DFT results

near-interface O interstitial at Al<sub>2</sub>O<sub>3</sub> on GaN(0001), 3.8 Å into the amorphous Al2O3 from interface 1, the Ga face, (0001), of GaN against Al2O3, bonded to 2 Al + 1 Ga at charge 0, bonded to 2 Al + 1 Ga at charge -2 | HSE06 (remark: one site in one model; the defect moves or rebonds away from this site) | total spin magnetic moment (q = -1): 1 μ_B | distance from the O atom to its nearest bonded neighbor, Al, in the -1 charge state: 1.831 Å | IAO charge of the O atom, charge state -1: -0.81 e | Hirshfeld spin population of the most spin-polarized atom, O, charge state -1: 0.51 μ_B